With DFT-r2SCAN, we obtain for monoclinic K2(OH)Br in #11 a highest phonon frequency ω_max of 3764 cm^-1, a highest LO phonon frequency at Γ of 3764 cm^-1, an average phonon wavenumber of 431 cm^-1, an equivalent Debye temperature for the first phonon frequency moment of 826 K, a widest gap in the phonon density of states of 3161 cm^-1 and a vibrational energy at 0 K of 80.1 meV per atom.
Calculations on monoclinic K2TcI6 in #14 with r2SCAN+rVV10 yield a highest phonon frequency ω_max of 202 cm^-1, a highest LO phonon frequency at Γ of 197 cm^-1, an average phonon wavenumber of 88 cm^-1, an equivalent Debye temperature for the first phonon frequency moment of 168 K, a widest gap in the phonon density of states of 30 cm^-1 and a vibrational energy at 0 K of 16.3 meV per atom.